Relaxed structures from a DFT study of an In vacancy near the interface of pseudomorphic In0.5Ga0.5As on InP(001)

They can include metastable forms and reference structures, such as a clean host or a free molecule. Learned potentials proposed many of the starting structures, and made any amorphous part.

A periodic cell (As112Ga48In143P80, charge +2, net moment 1 μB), relaxed in HSE06:
383
Lattice="11.8138 11.8138 0 -11.8138 11.8138 0 0 0 35.5036" pbc="T T T"
As -1.535 1.57 0.745
As 1.536 4.34 0.747
As -7.442 7.476 0.745
As -1.536 7.478 0.746
As 4.373 7.478 0.749
As -4.371 10.246 0.746
As 1.534 10.249 0.749
As 7.443 10.246 0.748
As -7.44 13.382 0.746
As -1.534 13.384 0.747
As 4.37 13.385 0.748
As -4.368 16.152 0.75
As 1.536 16.154 0.747
As 7.441 16.154 0.745
As -1.533 19.288 0.748
As 1.537 22.058 0.746
In 0.002 0.001 2.175
Ga -2.953 2.956 2.226
Ga 2.956 2.955 2.227
In -5.906 5.91 2.177
In 0.001 5.91 2.176
In 5.911 5.909 2.179
Ga -8.857 8.861 2.228
Ga -2.953 8.863 2.229
Ga 2.955 8.865 2.23
Ga 8.863 8.86 2.229
In -5.904 11.815 2.179
In 0.001 11.819 2.182
In 5.907 11.816 2.177
Ga -2.949 14.767 2.232
Ga 2.954 14.771 2.231
In 0.004 17.721 2.18
As -1.597 4.458 3.671
As 4.313 4.455 3.673
As -4.31 7.363 3.674
As 1.598 7.363 3.673
As -7.5 10.36 3.674
As -1.598 10.364 3.674
As 4.311 10.366 3.676
As 10.22 10.362 3.672
As -10.213 13.266 3.671
As -4.305 13.265 3.676
As 1.597 13.274 3.679
As 7.506 13.269 3.672
As -1.589 16.266 3.679
As 4.311 16.273 3.674
As -4.305 19.174 3.677
As 1.603 19.174 3.675
In 0.004 2.957 5.108
In -5.904 8.862 5.12
In 0.001 8.865 5.114
In 5.911 8.864 5.114
In -5.902 14.768 5.113
In 0.006 14.772 5.133
In 5.91 14.772 5.112
In 0.006 20.676 5.112
Ga -2.952 5.911 5.156
Ga 2.957 5.91 5.155
Ga -8.856 11.814 5.156
Ga -2.952 11.812 5.165
Ga 2.954 11.822 5.16
Ga 8.863 11.816 5.154
Ga -2.946 17.719 5.16
Ga 2.959 17.725 5.164
As -4.322 4.427 6.609
As 1.587 4.423 6.605
As -1.586 7.398 6.609
As 4.326 7.396 6.608
As -10.222 10.327 6.61
As -4.321 10.327 6.62
As 1.582 10.337 6.609
As 7.497 10.333 6.609
As -7.485 13.297 6.608
As -1.583 13.296 6.62
As 4.326 13.31 6.611
As 10.234 13.303 6.604
As -4.314 16.231 6.61
As 1.597 16.244 6.626
As -1.574 19.206 6.609
As 4.328 19.21 6.62
Ga -2.948 2.959 8.065
In -5.9 5.91 8.082
In 0.004 5.914 8.062
Ga -8.856 8.865 8.085
Ga -2.951 8.859 8.086
Ga 2.955 8.87 8.064
In -11.808 11.816 8.061
In -5.907 11.814 8.08
In 0 11.813 8.087
In 5.911 11.822 8.065
Ga -8.853 14.77 8.064
Ga -2.954 14.761 8.084
Ga 2.97 14.777 8.091
In -5.899 17.721 8.062
In 0.012 17.733 8.085
Ga -2.946 20.673 8.066
As -1.59 4.44 9.539
As 4.325 4.43 9.537
As 1.591 7.395 9.535
As 4.318 10.348 9.537
As 10.234 10.336 9.539
As -10.212 13.287 9.537
As 7.504 13.298 9.543
As -1.579 16.24 9.543
As -4.307 19.196 9.538
As -4.31 7.38 9.566
As -7.498 10.341 9.564
As -1.593 10.334 9.565
As -4.322 13.285 9.564
As 1.596 13.3 9.551
As 4.339 16.252 9.576
As 1.601 19.21 9.572
In 0.014 2.964 10.975
Ga -2.938 5.904 11.024
Ga 2.972 5.928 10.975
In -5.904 8.862 11.024
In 0.004 8.855 11.021
In 5.908 8.861 10.984
Ga -8.862 11.823 11.02
Ga -2.958 11.808 11.029
Ga 2.958 11.822 11.001
Ga 8.858 11.804 10.982
In -5.919 14.765 11.022
In 0.008 14.773 11.022
In 5.948 14.779 11.038
Ga -2.948 17.71 10.992
Ga 2.965 17.728 11.032
In 0.009 20.698 11.029
As 1.596 4.459 12.438
As 10.245 13.28 12.444
As -4.268 4.434 12.545
As -1.579 7.365 12.511
As 4.33 7.386 12.467
As -4.328 10.336 12.513
As 7.494 10.343 12.467
As -10.228 10.376 12.528
As 1.588 10.359 12.475
As -7.515 13.287 12.516
As -1.582 13.285 12.486
As 4.325 13.302 12.48
As -4.312 16.247 12.473
As 1.595 16.256 12.501
As -1.569 19.171 12.466
As 4.331 19.2 12.514
Ga -2.859 2.923 13.944
Ga 2.955 3.029 13.91
Ga 2.97 8.885 13.9
In 5.891 11.804 13.934
Ga -2.949 14.767 13.927
Ga 2.96 14.771 13.948
In -5.888 17.731 13.935
Ga -2.969 20.63 13.873
In -0.011 0.061 13.981
In -5.892 5.909 13.991
In 0.067 5.924 13.954
Ga -8.857 8.874 13.958
Ga -2.949 8.85 13.956
In -5.916 11.816 13.992
In 0.001 11.819 13.969
In 0.006 17.721 13.986
As 4.342 4.419 15.399
As 1.61 7.451 15.402
As -1.595 10.321 15.423
As 4.314 10.322 15.418
As 10.246 10.262 15.371
As -4.305 13.315 15.42
As 1.596 13.316 15.423
As 7.498 13.341 15.414
As -1.594 16.216 15.42
As 4.325 16.225 15.44
As -4.306 19.217 15.413
As 1.6 19.23 15.441
As 1.522 1.653 15.477
As -1.417 4.339 15.49
As -4.275 7.364 15.459
As -7.541 10.35 15.459
Ga 8.545 11.495 16.559
Ga 2.956 5.915 16.776
Ga -2.893 5.859 16.913
In 5.86 8.806 16.892
In -5.905 8.86 16.922
In 0.003 8.879 16.911
Ga -2.949 11.82 16.866
Ga 2.942 11.812 16.856
Ga -8.912 11.868 16.907
In -5.895 14.769 16.907
In 0 14.766 16.919
Ga -2.958 17.704 16.853
Ga 2.958 17.724 16.881
In -0.003 20.655 16.95
As -0.029 2.885 17.003
In 5.894 14.768 16.955
As 1.471 4.462 18.189
As 4.33 7.251 18.35
As -4.371 10.433 18.345
As -7.438 13.211 18.347
As -4.372 16.334 18.348
As -1.541 19.081 18.348
As -4.271 4.415 18.383
As -1.524 7.307 18.354
As 1.535 10.434 18.351
As 7.405 10.388 18.375
As -10.403 10.537 18.372
As -1.535 13.201 18.35
As 4.35 13.197 18.351
As 1.534 16.335 18.35
As 4.371 19.115 18.364
In 2.925 2.95 19.866
In -5.873 5.879 19.946
In -0.009 5.878 19.913
In -8.902 8.904 19.9
In -2.957 8.872 19.912
In 2.941 8.857 19.903
In -2.953 14.765 19.908
In 2.939 14.771 19.918
In -5.913 17.708 19.949
In -2.948 20.629 19.912
In -0.108 0.12 20.034
In -2.854 2.865 20.016
In -5.903 11.814 19.954
In -0.003 11.818 19.956
In 5.865 11.822 19.958
In 0 17.707 19.963
P 1.459 1.544 21.417
P -1.432 4.412 21.431
P 4.398 4.406 21.372
P -4.434 7.401 21.393
P 1.467 7.366 21.37
P 7.359 7.397 21.403
P -7.391 10.326 21.391
P -1.47 10.316 21.402
P 4.428 10.3 21.403
P 10.291 10.328 21.402
P -4.441 13.314 21.399
P 1.467 13.31 21.408
P 7.376 13.265 21.416
P -1.477 16.22 21.407
P 4.443 16.222 21.392
P 1.461 19.231 21.391
In -2.964 5.917 22.874
In 2.947 5.902 22.866
In -0.003 8.839 22.88
In -5.918 8.858 22.89
In 5.898 8.854 22.91
In -8.865 11.811 22.866
In -2.957 11.814 22.863
In 2.946 11.808 22.865
In 8.835 11.792 22.918
In -5.93 14.765 22.881
In -0.004 14.766 22.905
In 5.902 14.774 22.902
In -2.962 17.715 22.865
In 2.955 17.729 22.854
In -0.002 20.682 22.895
In 0.011 2.97 22.961
P -4.423 4.432 24.349
P -4.434 10.341 24.339
P 1.476 10.326 24.336
P -10.344 10.352 24.346
P -7.401 13.288 24.347
P -1.487 13.281 24.349
P 4.426 13.277 24.344
P -4.446 16.246 24.337
P 1.483 16.257 24.339
P -1.492 19.199 24.339
P 4.421 19.193 24.345
P 1.492 4.451 24.383
P -1.48 7.374 24.351
P 4.416 7.37 24.351
P 7.367 10.326 24.38
P 10.325 13.28 24.363
In -0.006 5.914 25.849
In 5.901 5.902 25.831
In -2.96 8.862 25.824
In 2.946 8.857 25.83
In -5.912 11.812 25.822
In -0.003 11.805 25.819
In 5.894 11.815 25.846
In 11.809 11.813 25.844
In -8.857 14.765 25.849
In -2.965 14.767 25.82
In 2.951 14.77 25.82
In 8.855 14.767 25.843
In -0.002 17.725 25.818
In 5.903 17.722 25.827
In -2.956 20.664 25.845
In 2.948 20.676 25.825
P 1.472 1.476 27.306
P -1.48 4.43 27.305
P 4.433 4.431 27.308
P -4.434 7.383 27.293
P 1.473 7.388 27.308
P 7.376 7.375 27.302
P -7.388 10.338 27.292
P -1.479 10.335 27.292
P 4.421 10.333 27.302
P 10.334 10.334 27.304
P -4.438 13.289 27.291
P 1.473 13.287 27.284
P 7.377 13.29 27.304
P -1.482 16.246 27.283
P 4.429 16.243 27.292
P 1.47 19.199 27.291
In -0.003 2.954 28.783
In -2.959 5.91 28.78
In 2.951 5.907 28.783
In -5.911 8.861 28.77
In -0.006 8.864 28.779
In 5.902 8.858 28.778
In -8.861 11.811 28.78
In -2.957 11.814 28.77
In 2.945 11.816 28.776
In 8.856 11.813 28.782
In -5.906 14.764 28.779
In -0.004 14.767 28.761
In 5.901 14.77 28.778
In -2.954 17.715 28.776
In 2.95 17.721 28.77
In -0.001 20.672 28.779
P -1.485 1.483 30.249
P 1.48 4.423 30.25
P -7.392 7.391 30.24
P -1.485 7.392 30.246
P 4.423 7.391 30.25
P -4.428 10.33 30.24
P 1.477 10.333 30.247
P 7.385 10.328 30.247
P -7.39 13.297 30.247
P -1.484 13.299 30.237
P 4.42 13.298 30.243
P -4.424 16.235 30.247
P 1.477 16.235 30.235
P 7.385 16.238 30.246
P -1.484 19.202 30.244
P 1.48 22.142 30.247
In -0.001 -0.001 31.705
In -2.957 2.955 31.741
In 2.954 2.953 31.742
In -5.911 5.909 31.701
In -0.002 5.909 31.705
In 5.907 5.906 31.704
In -8.861 8.859 31.739
In -2.957 8.863 31.738
In 2.951 8.863 31.741
In 8.859 8.859 31.74
In -5.906 11.813 31.702
In -0.004 11.818 31.701
In 5.903 11.815 31.702
In -2.952 14.766 31.739
In 2.949 14.769 31.735
In 0 17.718 31.699
P -1.472 4.452 33.195
P 4.437 4.452 33.196
P -4.438 7.364 33.192
P 1.469 7.365 33.196
P -7.378 10.358 33.193
P -1.473 10.361 33.193
P 4.434 10.36 33.196
P 10.342 10.357 33.195
P -10.343 13.269 33.195
P -4.435 13.269 33.193
P 1.469 13.271 33.193
P 7.375 13.269 33.194
P -1.47 16.265 33.193
P 4.433 16.266 33.191
P -4.436 19.176 33.196
P 1.47 19.174 33.191
In 0 2.955 34.646
In -5.907 8.862 34.645
In -0.001 8.865 34.647
In 5.907 8.862 34.647
In -5.904 14.768 34.647
In 0.001 14.769 34.647
In 5.904 14.769 34.645
In 0.001 20.673 34.645
In -2.955 5.909 34.692
In 2.954 5.909 34.694
In -8.859 11.814 34.693
In -2.953 11.815 34.694
In 2.952 11.817 34.693
In 8.859 11.814 34.693
In -2.952 17.72 34.694
In 2.953 17.721 34.691

A periodic cell (As112Ga48In143P80, charge +1), relaxed in HSE06:
383
Lattice="11.8138 11.8138 0 -11.8138 11.8138 0 0 0 35.5036" pbc="T T T"
As -1.535 1.57 0.746
As 1.537 4.34 0.747
As -7.441 7.476 0.745
As -1.535 7.478 0.746
As 4.373 7.478 0.749
As -4.371 10.246 0.747
As 1.535 10.249 0.749
As 7.443 10.246 0.748
As -7.439 13.382 0.747
As -1.533 13.384 0.747
As 4.371 13.385 0.747
As -4.368 16.152 0.75
As 1.537 16.154 0.746
As 7.441 16.154 0.745
As -1.533 19.288 0.748
As 1.537 22.058 0.746
In 0.003 0.002 2.176
Ga -2.952 2.957 2.227
Ga 2.957 2.955 2.229
In -5.905 5.91 2.178
In 0.002 5.912 2.178
In 5.912 5.91 2.18
Ga -8.857 8.861 2.229
Ga -2.952 8.863 2.23
Ga 2.955 8.865 2.231
In -5.903 11.816 2.18
In 0.002 11.819 2.183
In 5.908 11.817 2.178
Ga -2.948 14.768 2.233
Ga 2.955 14.772 2.231
In 0.005 17.722 2.181
Ga -2.95 20.675 2.23
As -1.596 4.458 3.673
As 4.315 4.456 3.676
As -4.309 7.364 3.676
As 1.599 7.365 3.676
As -7.499 10.361 3.676
As -1.596 10.365 3.676
As 4.311 10.367 3.679
As 10.222 10.362 3.674
As -10.212 13.267 3.674
As -4.304 13.266 3.678
As 1.598 13.275 3.68
As 7.506 13.27 3.674
As -1.588 16.266 3.68
As 4.312 16.273 3.676
As -4.304 19.174 3.679
As 1.604 19.174 3.677
In 0.005 2.958 5.113
In -5.903 8.863 5.124
In 0.002 8.867 5.12
In 5.912 8.866 5.118
In -5.899 14.769 5.119
In 0.009 14.774 5.136
In 5.911 14.774 5.117
In 0.007 20.677 5.117
Ga -2.951 5.912 5.16
Ga 2.959 5.912 5.159
Ga -8.854 11.814 5.16
Ga -2.95 11.814 5.169
Ga 2.955 11.824 5.164
Ga 8.865 11.817 5.158
Ga -2.944 17.72 5.164
Ga 2.961 17.726 5.168
As -4.321 4.429 6.614
As 1.589 4.425 6.609
As -1.584 7.4 6.613
As 4.328 7.397 6.613
As -10.22 10.328 6.614
As -4.32 10.329 6.624
As 1.583 10.341 6.615
As 7.499 10.334 6.614
As -7.482 13.298 6.612
As -1.58 13.298 6.623
As 4.327 13.311 6.615
As 10.235 13.304 6.608
As -4.311 16.232 6.615
As 1.598 16.245 6.63
As -1.571 19.206 6.614
As 4.329 19.21 6.623
Ga -2.947 2.96 8.072
In -5.899 5.912 8.09
In 0.006 5.916 8.069
Ga -8.853 8.865 8.092
Ga -2.95 8.861 8.093
Ga 2.957 8.874 8.071
In -11.806 11.818 8.068
In -5.905 11.815 8.088
In 0.002 11.817 8.096
In 5.913 11.824 8.072
Ga -8.85 14.771 8.07
Ga -2.949 14.762 8.092
Ga 2.972 14.779 8.098
In -5.895 17.723 8.069
In 0.014 17.734 8.094
Ga -2.943 20.674 8.073
As -1.589 4.442 9.543
As 4.33 4.431 9.541
As 1.593 7.399 9.54
As 10.237 10.337 9.544
As 4.32 10.351 9.544
As -10.208 13.289 9.541
As 7.505 13.301 9.548
As -4.303 19.198 9.544
As -4.31 7.383 9.572
As -7.494 10.34 9.569
As -1.593 10.337 9.571
As -4.316 13.285 9.569
As 1.598 13.305 9.56
As -1.574 16.241 9.553
As 4.339 16.253 9.584
As 1.604 19.211 9.579
In 0.018 2.967 10.982
Ga -2.938 5.906 11.032
Ga 2.976 5.931 10.98
In -5.903 8.862 11.038
In 0.005 8.86 11.029
In 5.912 8.865 10.994
Ga -8.859 11.823 11.028
Ga -2.959 11.807 11.044
Ga 2.962 11.826 11.013
Ga 8.861 11.807 10.989
In -5.912 14.767 11.028
In 0.014 14.778 11.041
In 5.95 14.781 11.048
Ga -2.943 17.713 11.003
Ga 2.968 17.731 11.046
In 0.013 20.701 11.04
As 1.602 4.464 12.438
As 10.249 13.281 12.445
As -1.58 7.371 12.513
As 4.333 7.388 12.473
As -4.33 10.335 12.53
As 7.497 10.347 12.473
As -10.224 10.378 12.536
As 1.59 10.362 12.482
As -7.504 13.286 12.515
As -1.58 13.286 12.496
As 4.329 13.306 12.491
As -4.309 16.25 12.48
As 1.6 16.263 12.521
As -1.564 19.175 12.477
As 4.332 19.2 12.526
As -4.267 4.437 12.551
Ga 2.965 3.028 13.907
Ga 2.973 8.887 13.91
In 5.898 11.81 13.948
Ga -2.949 14.769 13.94
In -5.885 17.735 13.947
Ga -2.963 20.638 13.886
In -0.008 0.066 13.99
Ga -2.853 2.924 13.95
In -5.89 5.91 14.009
In 0.068 5.931 13.954
Ga -2.952 8.842 13.976
Ga -8.856 8.876 13.976
In -5.924 11.813 14.014
In 0.004 11.818 13.983
Ga 2.971 14.776 13.97
In 0.011 17.733 14.009
As 4.344 4.421 15.402
As 1.613 7.452 15.405
As -1.594 10.319 15.433
As 4.319 10.324 15.424
As 10.252 10.267 15.381
As -4.306 13.317 15.429
As 1.6 13.317 15.433
As 7.504 13.346 15.422
As -1.593 16.22 15.43
As -4.302 19.222 15.419
As 1.541 1.657 15.463
As -1.412 4.35 15.48
As -4.271 7.353 15.483
As -7.553 10.352 15.483
As 4.338 16.224 15.466
As 1.599 19.244 15.467
Ga 8.55 11.5 16.575
Ga 2.955 5.914 16.787
Ga -2.908 5.82 16.948
In -5.914 8.849 16.937
In 5.867 8.812 16.904
In 0.002 8.87 16.923
Ga -2.952 11.817 16.876
Ga 2.952 11.817 16.87
Ga -8.952 11.853 16.94
In -5.903 14.767 16.919
In 0.004 14.77 16.929
Ga -2.951 17.715 16.867
Ga 2.971 17.736 16.898
As -0.011 2.894 16.971
In 5.934 14.79 16.993
In 0.019 20.699 16.988
As 1.473 4.463 18.191
As -4.374 10.43 18.349
As -4.373 16.337 18.35
As -1.521 7.292 18.357
As 4.333 7.254 18.351
As 1.538 10.432 18.353
As 7.406 10.389 18.385
As -10.501 10.641 18.443
As -7.453 13.213 18.35
As -1.534 13.201 18.354
As 4.368 13.197 18.355
As 1.538 16.339 18.357
As -1.54 19.101 18.353
As 4.371 19.116 18.398
As -4.168 4.315 18.456
In 2.894 2.928 19.889
In -5.825 5.831 19.928
In -0.029 5.848 19.934
In -2.955 8.861 19.91
In 2.939 8.852 19.909
In -8.95 8.953 19.885
In 11.387 12.219 19.908
In 9.236 14.367 19.905
In -2.955 14.767 19.911
In 2.95 14.768 19.917
In -2.932 20.65 19.942
In -5.914 11.816 19.951
In -0.001 11.816 19.959
In 5.885 11.836 19.986
In -5.917 17.706 19.954
In -0.003 17.717 19.961
P 1.405 1.506 21.382
P -1.468 4.363 21.4
P 4.389 4.401 21.369
P -4.432 7.391 21.389
P 1.462 7.356 21.366
P 7.357 7.397 21.403
P -7.402 10.329 21.387
P -1.47 10.311 21.4
P 4.429 10.298 21.403
P 10.319 10.36 21.383
P -4.445 13.313 21.398
P 1.47 13.309 21.407
P 7.403 13.289 21.401
P -1.477 16.223 21.406
P 4.452 16.219 21.389
P 1.458 19.24 21.388
In -2.954 5.881 22.842
In -8.904 11.823 22.832
In 2.96 17.734 22.834
In 0.021 2.979 22.932
In 2.943 5.898 22.867
In -0.006 8.829 22.877
In -5.925 8.851 22.87
In 5.897 8.852 22.912
In -2.96 11.811 22.857
In 2.95 11.805 22.865
In 8.819 11.774 22.896
In -5.94 14.762 22.879
In -0.003 14.767 22.899
In 5.925 14.76 22.88
In -2.964 17.719 22.865
In -0.017 20.707 22.87
P -4.424 4.429 24.346
P -1.489 7.359 24.337
P -4.44 10.335 24.329
P 1.473 10.322 24.333
P -10.347 10.351 24.342
P -7.417 13.279 24.332
P -1.488 13.28 24.344
P 4.431 13.28 24.337
P 10.323 13.278 24.341
P -4.449 16.244 24.334
P 1.487 16.261 24.33
P -1.488 19.204 24.331
P 4.42 19.192 24.34
P 1.49 4.449 24.385
P 4.413 7.367 24.352
P 7.363 10.32 24.387
In -0.01 5.912 25.84
In 5.899 5.899 25.828
In -2.962 8.854 25.806
In 2.943 8.855 25.827
In -5.922 11.81 25.805
In -0.005 11.802 25.812
In 5.89 11.815 25.84
In 11.799 11.819 25.824
In -8.859 14.76 25.839
In -2.967 14.765 25.813
In 2.953 14.769 25.808
In 8.861 14.757 25.823
In -0.003 17.728 25.805
In 5.904 17.718 25.814
In -2.956 20.66 25.839
In 2.944 20.678 25.812
P 1.468 1.472 27.3
P -1.483 4.426 27.3
P -4.436 7.381 27.288
P 1.469 7.385 27.305
P -7.39 10.337 27.287
P -1.484 10.33 27.284
P 4.418 10.332 27.302
P 10.334 10.335 27.299
P -4.444 13.285 27.282
P 1.473 13.287 27.278
P 7.377 13.289 27.299
P -7.383 16.24 27.306
P -1.481 16.246 27.276
P 4.428 16.243 27.287
P -4.439 19.186 27.302
P 1.47 19.198 27.286
In -0.004 2.953 28.774
In -2.961 5.907 28.77
In 2.949 5.905 28.776
In -5.912 8.86 28.762
In -0.009 8.864 28.772
In 5.901 8.857 28.772
In -8.864 11.81 28.771
In -2.96 11.811 28.759
In 2.943 11.816 28.77
In 8.855 11.811 28.773
In -5.906 14.761 28.773
In -0.005 14.766 28.752
In 5.902 14.769 28.769
In -2.954 17.712 28.77
In 2.949 17.721 28.762
In -0.002 20.672 28.769
P 1.478 4.421 30.247
P -1.488 7.39 30.243
P 4.421 7.389 30.247
P -4.429 10.329 30.237
P 1.474 10.332 30.244
P 7.384 10.327 30.244
P -7.392 13.294 30.244
P -1.486 13.297 30.231
P 4.419 13.297 30.24
P 10.328 13.295 30.245
P -4.425 16.232 30.244
P 1.476 16.234 30.232
P 7.383 16.237 30.243
P -1.484 19.201 30.241
P 4.421 19.204 30.236
P 1.479 22.141 30.244
In 2.953 2.952 31.737
In -0.003 5.909 31.7
In 5.907 5.905 31.699
In -2.958 8.862 31.733
In 2.949 8.862 31.736
In 8.859 8.858 31.735
In -5.907 11.812 31.697
In -0.006 11.818 31.696
In 5.902 11.814 31.697
In 11.812 11.813 31.699
In -2.952 14.763 31.734
In 2.948 14.769 31.73
In 8.857 14.768 31.736
In -0.001 17.718 31.694
In 5.902 17.723 31.696
In 2.953 20.672 31.734
P -1.473 4.452 33.193
P 4.436 4.451 33.195
P -4.439 7.363 33.191
P 1.469 7.364 33.195
P -7.378 10.357 33.191
P -1.474 10.36 33.191
P 4.433 10.359 33.194
P 10.341 10.356 33.193
P -10.344 13.268 33.194
P -4.436 13.268 33.192
P 1.468 13.271 33.191
P 7.374 13.269 33.193
P -1.47 16.264 33.191
P 4.432 16.265 33.19
P -4.437 19.175 33.194
P 1.47 19.174 33.19
In 0 2.955 34.644
In -5.907 8.862 34.644
In -0.001 8.865 34.645
In 5.907 8.862 34.644
In -5.904 14.768 34.645
In 0.001 14.769 34.645
In 5.905 14.769 34.643
In 0.001 20.673 34.643
In -2.955 5.909 34.69
In 2.954 5.909 34.692
In -8.859 11.814 34.691
In -2.953 11.815 34.692
In 2.951 11.817 34.69
In 8.859 11.814 34.69
In -2.951 17.72 34.691
In 2.953 17.722 34.689
